InGaZnO₄ (amorphous, low density, 5.53 g/cm³), O atom (bonded to 2 In, 1 Ga and 1 Zn; 2.87 Å from the defect) at interstitial H (charge -1; as H on metal; nearest metals Ga at 1.5 Å, Ga at 2.5 Å, Ga at 2.6 Å, Zn at 3.2 Å and Ga at 3.4 Å)
functional: r²SCAN
remark: not checked against measurements; a learned potential made the glass; usually not the lowest form at this charge; includes a lasting rearrangement of the glass; without the cell's charged background, about 0.2 eV higher per unit of positive charge; with the core hole its sign may differ
O 1s binding energy shift in the initial-state approximation, relative to the O mean in the pristine film: 0.36 eV
O 1s BE shift (initial state only, same atom, defective minus pristine): 0.12 eV